{"formula": "cubic titanium aluminum oxide (Ti₆Al₂O)", "sg": "Fm3̄m, cubic", "xc": "LDA", "polycrystalline longitudinal sound velocity [km s⁻¹]": 7.212, "polycrystalline transverse sound velocity [km s⁻¹]": 3.749, "elastic Debye temperature θD [K]": 514.8}
{"formula": "Y3Ni2Ag", "sg": "P4/mmm", "xc": "GGA-PBEsol", "single-crystal elastic constant C33 [GPa]": 135.3, "single-crystal elastic constant C44 [GPa]": 34.24, "Poisson's ratio (Hill)": 0.317, "polycrystalline longitudinal sound velocity [km s⁻¹]": 4.430, "polycrystalline transverse sound velocity [km s⁻¹]": 2.295, "elastic Debye temperature θD [K]": 281.9}